* TiPt2S3Se3 (Cm), neutral S vacancy (site 1 of 3), 27-atom cell, from the pure elements: rSCAN (remark: doubtful: it includes the strain energy of another functional's geometry) formation energy 1.51 eV
* Pd2CuSn (P4/mmm), neutral Pd-on-Sn antisite, 32-atom cell, from the pure elements: vdW-DF-cx (remark: doubtful: it includes the strain energy of another functional's geometry) formation energy 0.61 eV